Simulation summary

With WC, we obtain for Hf4Co7Ge6 (space group Im-3m) a density of states within about 0.4 eV of the Fermi level of 0.516 states/eV per atom. With SCAN+rVV10, we obtain for Zr2Rh2Ag(100) surface (space group P4/mbm) (slab thickness = 7.5 Å) (remark: doubtful) a density of states within about 0.2 eV of the Fermi level of 0.852 states/eV per atom. With GGA-PBEsol, we obtain for Ge at the Ga position (site 3 of 4) in Ga3PSb2 (space group R3) (on 1 of 24 sublattice sites) (remark: doubtful) a substitution energy of 0.95 eV. Calculations on Na2TlAs(010) surface (space group P21/m) (slab thickness = 6.8 Å) with HSE yield a calculated band gap of 1.10 eV. Calculations on LiTaO2(11-20) surface (space group P63/mmc) (slab thickness = 7.2 Å) with TASK yield an ionization potential of 2.56 eV. With GGA-PBEsol, we obtain for Be substituting for Cu in Cu3AsS4 (space group P-43m) (1 in 12) a substitution energy of -1.16 eV. With DFT-LDA, we obtain for RbZnI3(001) surface (space group C2/m) (slab thickness = 11.7 Å) (remark: doubtful: it includes the strain energy of another functional's geometry) a surface energy of 0.10 J/m². Calculations on TiAu2Zn2(110) surface (space group Cmcm) (slab thickness = 8.2 Å) with vdW-DF-cx yield a calculated band gap of 0.00 eV. With r²SCAN+D3(BJ), we obtain for Zr2Ti3RuN6(010) surface (space group C2/m) (slab thickness = 13.8 Å) a surface energy of 2.99 J/m². With GGA-PBEsol, we obtain for Ag2Al (space group P21/m) a density of states within about 0.2 eV of the Fermi level of 0.258 states/eV per atom. With r²SCAN, we obtain for a neutral vacancy on the Rb sublattice in Rb2VMnF6 (space group Fm-3m) (30-atom simulation cell) a net spin moment of the cell of 7 μB and a largest spin moment on one atom of 4.615 μB. With HISS, we obtain for CrPd2Au (space group P4/mmm) a calculated band gap of 0.00 eV. Calculations on UFeC2 (space group P4/nmm) with r²SCAN yield a density of states within about 0.4 eV of the Fermi level of 0.863 states/eV per atom. Calculations on a neutral vacancy on the Ge sublattice in TiRuFeGe (space group F-43m) (32-atom simulation cell) with GGA-PBEsol (remark: doubtful: the moment doesn't fit the electron count, so bands are partly filled on this k-mesh) yield a net spin moment of the cell of 2.703 μB and a largest spin moment on one atom of 0.538 μB. With GGA-PBEsol, we obtain for Co2Ni3 (space group C2/m) a bulk modulus of 236 GPa. Calculations on Cs2MgCl4(100) surface (space group I4/mmm) (slab thickness = 7.6 Å) with DFT-LDA yield a surface energy of 0.33 J/m².